formula & symmetry & case & theory & remark & result \\
\hline
monoclinic (P21/c) ZrO$_{2}$ with Gd on 3.12% and Sc on 3.12% of cation sites and compensating vacancies on 1.56% of O sites & - & relaxed lattice parameters and positions (zero stress), one Zr$_{30}$GdScO$_{63}$ SQS, no configurational averaging & HSE & not checked against measurements & shortest cell edge in the pseudocubic setting 5.166 Å; length of the middle pseudocubic axis 5.209 Å; longest pseudocubic axis 5.324 Å \\
reaction Ru(chd)(CO)3(g) → Ru(s) + C6H6(g) + 3 CO(g) + H2(g) & - & chd: 1,3-cyclohexadiene & r2SCAN+rVV10//rev-vdW-DF2 & this method missed its lab check, putting depositions too far uphill & reaction energy (electronic) 2.89 eV; Gibbs free energy of reaction at 200 °C and 1 bar partial pressure of each gas -0.15 eV; Gibbs free energy of reaction at 300 °C and 1 bar partial pressure of each gas -0.70 eV; Gibbs free energy of reaction at 400 °C and 1 bar partial pressure of each gas -1.25 eV \\
Ru(0001), with a full layer of H in fcc hollows versus methylated amorphous SiO2 (a model of SiOCH), with 2.8 Si-CH3 and 1.4 OH per nm² & - & initial uptake of bis(ethylcyclopentadienyl)ruthenium with no inhibitor, precursor supplied at 10 Pa & transition-state theory on optB88-vdW//r2SCAN+rVV10 (no better than guessing on published processes) & r2SCAN+rVV10 missed its lab check on sticking probabilities; first steps on ideal surfaces, not a film's selectivity; one patch of a glass that a learned potential made; the limits are for a further step that takes 1 s or no time; the slab may have a lower form; this approach missed its lab check on selectivity; uptake on H-covered Ru may be too high; uptake on SiOCH may be too high & lower limit of log10 of the uptake rate on H-covered Ru over that on SiOCH (150 °C) 0.9; upper limit of log10 of the uptake rate on H-covered Ru over that on SiOCH (150 °C) 4.6 \\
O at an interstitial site in low-density amorphous InGaZnO$_{4}$, ρ = 4.75 g cm⁻³ & - & at a site where it rests at charge 0 as a peroxide ion, with O bonded to Ga at 1.94 Å, Zn at 2.21 Å, and O bonded to Ga at 2.05 Å, In at 2.21 Å & DD-PBE0 & a learned potential made the glass; not checked against measurements, and a related check on crystals missed; a single hole may be bound too weakly; one site in one model; includes a lasting rearrangement of the glass & acceptor level (0/−1) below E$_{c}$ 1.90 eV; double acceptor level (−1/−2) below E$_{c}$ 1.96 eV; acceptor ionization energy (0/−1) 2.35 eV; double acceptor level (−1/−2) above E$_{v}$ 2.29 eV \\
gas-phase reaction Ir(acac)(CO)2 → Ir(CO)2 + acac & - & acac: acetylacetonate & ωB97M(2)//PBE0-D3(BJ) & not checked against measurements; spin-orbit coupling is treated only roughly & Δ$_{r}$H(298 K) 456.2 kJ mol⁻¹ \\
clean (001) face of TiSi$_{2}$ in the C54 structure & - & C atom (bonded to 2 C and F, and to Si of the surface) of intact adsorbed hexafluorobutadiene, θ = 0.64 nm⁻² & r2SCAN ΔSCF on r2SCAN+rVV10 geometries & its lab check passed, but had no case like this; the thin slab distorts; the surface is metastable, as it has a lower form; at best metastable, as a reacted form is lower & C 1s core-level binding energy (CLBE, Fermi-level reference, aligned to one measured peak) 286.09 eV \\
amorphous In-Ga oxide (In:Ga = 3:1) & - & In atom (neighbours O at 2.08, 2.09, 2.17, 2.17, 2.25 and 2.33 Å; nearest metal Ga at 3.38 Å; 4.96 Å from the defect) at an O vacancy (charge +1; the missing O was bonded to 2 In and 1 Ga; nearest metals Ga at 1.8 Å, In at 2.1 Å, In at 2.7 Å, In at 2.9 Å and In at 3.7 Å) & HSE06 on r2SCAN geometries & a learned potential made the glass; this form is never the stable one in HSE06 & s-projected atomic spin population (PAW sphere) 0.002 electrons; spin-up minus spin-down p occupancy of the atom's PAW sphere 0.002 electrons; d contribution to the atomic spin moment inside the PAW sphere 0.001 electrons \\
L21 InPt$_{2}$Sc & - & r2SCAN-optimized geometry & LAK + Boltzmann transport with a constant mean free path & the same calculation in r2SCAN missed its lab check; the lattice has imaginary phonons at 295 K in one or more functionals & ordinary Hall coefficient for ω$_{cτ}$ ≪ 1 at 295 K (R$_{H}$ < 0 for electrons) 0.304 ×10⁻¹⁰ m³/C \\
β-Si3N4 & P63/m & Si on N's site next to interstitial H, charge +1, spin 1/2, on the N site with 3 Si at a mean 1.74 Å, about Cs symmetry, nucleus: N with 3 Si at 1.68 to 1.73 Å, 3.12 Å from the atom with the most spin & HSE & this charge is never the stable one & ¹⁴N HFC principal value A$_{ii}$ (lowest in magnitude) 12.6 MHz; principal component of A(¹⁴N) with the second-largest magnitude 12.8 MHz; largest-magnitude principal value of the ¹⁴N hyperfine tensor 19.1 MHz; core polarisation term of the ¹⁴N isotropic HFCC -1.69 MHz \\
zinc-blende gallium arsenide & F-43m & Cu atom occupying a Ga lattice site next to a H interstitial defect, lowest-energy configuration for each charge state & DD-r2SCAN & - & defect relaxation volume for q = 0 5.5 Å³; biaxial strain coefficient of the defect formation energy ((001) plane, tensile positive), lowest value over all orientations, charge state 0 -60 meV/%; upper bound over defect orientations of the formation energy change per unit tensile biaxial strain in the (001) plane, defect charge 0 -14 meV/%; strain sensitivity of the defect formation energy under [110] uniaxial tensile stress, signed minimum over orientations (q = 0) -40 meV/%; strain derivative of the defect formation energy for uniaxial stress along [110] (tensile strain positive), charge state 0, maximum over defect orientations 18 meV/% \\
amorphous WO$_{3}$, OH coverage 4.1 nm⁻² (native WOx model) & - & H2O adsorbed on a full inhibitor layer of butanethiol (bound by BuSH + OH* → C4H9S* + H2O; 4.1 per nm²), cell footprint 1.46 nm² & ωB97M-V//r2SCAN+rVV10 & r2SCAN+rVV10 missed its lab check on layers' densities and losses; one patch of a glass that a learned potential made & adsorption energy for molecular (undissociated) adsorption, negative if favourable -0.46 eV \\
Al substituting for Si at the coincidence interface of C54 TiSi2(001) with Ru(0001) & - & substituting on the most open Si site, one solute atom per 0.79 nm², matched at 1:3 surface cells, rotated by 29.9°, Ru strained by 2% and 1.4%, with a the shortest axis and c the longest & r²SCAN & not checked against measurements; an idealized interface, with no sites tried inside the Ru & ΔE$_{seg}$ from a substitutional site in bulk TiSi$_{2}$ (negative = attractive) -0.05 eV \\
H-covered (0001) surface of GaN & - & reaction H2O(g) + H* → OH* + H2(g) (exchange with a surface group; the molecule's H atom bonds to the surface group's H atom, and the rest of the molecule stays on the surface) at a surface Ga atom, H-covered to 0.75 monolayer, 1.05 nm² periodic surface cell & HSE06-D3(BJ)//r2SCAN+rVV10 & not checked against measurements; a higher saddle may lie on the way; the saddle covers only part of the step & surface reaction barrier from the adsorbed reactant, E$_{act}$ 1.04 eV; ΔE‡ measured from the infinitely separated reactants -0.30 eV; reverse barrier from the adsorbed products 0.23 eV \\
(111) twin boundary of monoclinic HfO$_{2}$ & - & - & HSE & not checked against measurements & work of separation of the interface 1.64 J/m² \\
dissociative electron ionisation of isolated C$_{2}$F$_{5}$CH$_{2}$OH to CF$_{3}$CFCH$_{2}$OH⁺ + F + 2e⁻ (cation rearranged) & - & parent molecule: 2,2,3,3,3-pentafluoro-1-propanol & B2GP-PLYP-D3(BJ)//ωB97X-D3(BJ) & this method's mean absolute error is over its lab check's limit & thermochemical onset at 0 K 13.29 eV \\
single Sn atom on freestanding 1H-WS$_{2}$ monolayer with two adjacent S column vacancies (four S atoms missing) & - & transition state for permeation through the layer & r2SCAN+rVV10 & - & distance from the sheet's mid-plane 0.00 Å; Bader charge on the Sn atom -0.06 e; atomic moment of tin by Hirshfeld analysis 0.00 μ_B; total spin moment M$_{tot}$ 0 μ_B; shortest Sn-W distance 2.49 Å; deformation energy of the sheet 5.00 eV \\
Si at the grain boundary of a Σ5 (001) twist bicrystal of fcc Rh & - & sitting substitutionally on Rh positions, solute excess counted as 2.77 solute atoms per nm² & LAK + Landauer transport & the same calculation in r2SCAN missed its lab check on pure metals' clean boundaries; the solute changed the boundary's structure; may not be converged & change in specific resistance relative to the clean grain boundary 0.065 fΩ m²; resistance–area product (RA) 0.440 fΩ m²; mean electron reflection probability 51.3 %; area-normalized Landauer conductance 1.167 ×10¹⁵ S/m² \\
perovskite SrHfO3 & - & (110) film at 0% biaxial strain, space group P-1, pseudocubic axes a ≤ b & PBEsol on r2SCAN+rVV10 geometries & this method missed its lab check & high-frequency dielectric constant along a 4.42; ε^∞_bb 4.45; optical permittivity ε$_{∞}$ along c 4.44 \\
the reaction Mo(PF2)2(PF3)3* → Mo(PF2)2(PF3)2* + PF3* on Mo(110) & - & - & r2SCAN+rVV10//rev-vdW-DF2 & the same calculation in rev-vdW-DF2 missed its lab check; a bond is so stretched that an adsorbate may be little more than its pieces; the barrier may be too low, as DFT didn't follow the whole path & energy barrier for the surface reaction from the adsorbed initial state 0.33 eV \\
cyclo[CCH(O)CHCHCHCH](ads) on Ir(211) & - & - & rev-vdW-DF2 & - & net atoms-in-molecules (AIM) charge of the adsorbate -0.78 e; adsorption-induced work function shift Δφ for a surface area of 1.09 nm² per adsorbate -0.64 eV; highest-frequency harmonic mode of the adsorbate 3008 cm-1 \\
SiO2 on Si(111) & - & Si dangling bond (backed by three Si, a centre of the Pb family) near the interface, 0.9 Å into the Si from interface 2 & TASK & one site in one model; the same calculation in HSE06 failed its lab check & thermodynamic transition level ε(0/-1) relative to the Si valence band maximum 0.71 eV \\
carbon (C) & Fd-3m & struck C lattice atom, struck atom bonded to 4 C, 42.8 eV transferred, single event, 184 atoms per cell, 0 K, initial momentum along [-1 -0.32 -0.49], 54° off the direction to a bonded atom, C lying 2.9 Å downrange at a lateral offset of 0.4 Å & r2SCAN molecular dynamics & - & number of carbon vacancies remaining 1; final count of defect atoms (interstitials + shifted atoms + antisites) 2; number of replacement atoms (excluding antisites) 1; final PKA displacement 3.1 Å \\
dysprosium-doped wurtzite GaN (4.17% of cation sites) & - & relaxed lattice parameters and positions (zero stress), one Ga$_{46}$Dy$_{2}$N$_{48}$ SQS, no configurational averaging & r2SCAN+rVV10 & this method missed its lab check & basal-plane high-frequency permittivity ε$_{∞}$,11, 3 ∥ c 5.50; ε∞ (E ∥ c) 5.65 \\
N on O's site in amorphous In-Ga-Zn oxide (In:Ga:Zn = 1:4:1) & - & - & r²SCAN & a learned potential made the glass; not checked against measurements, and a related check on crystals missed; a single hole may be bound too weakly & σ of ε(+1/0) over sites 0.36 eV; σ of ε(0/-1) over sites 0.37 eV; standard deviation σ of the site-resolved (+1/0) charge-state transition levels referenced to the valence-band maximum 0.33 eV; standard deviation σ of the site-resolved (0/-1) charge-state transition levels referenced to the valence-band maximum 0.33 eV \\